Formula & Space group & Method & Plasma frequency [eV] & v_F,rms [×10⁵ m/s] & Interconnect figure of merit ρλ [×10⁻¹⁶ Ω m²] & Minimum plasma energy ħω_p [eV] & Highest plasma frequency ω_p in any direction [eV] & Product of resistivity and electron mean free path along the most favourable axis [×10⁻¹⁶ Ω m²] \\
\hline
Ag2Sr2Ba3 & C2/m & DFT-r2SCAN & 1.60 & 2.32 & 48.2 & 1.27 & 1.77 & 41.2 \\